Simulation summary

crystal; symmetry; theory; remark; energy of mixing from Sr5Bi2O2 and Ca5Bi2O2 in the P4/mmm structure [meV/atom]
tetragonal Sr3Ca2Bi2O2; P-4m2; mBEEF; doubtful: the cell and its end members may not have kept one structure; 29.18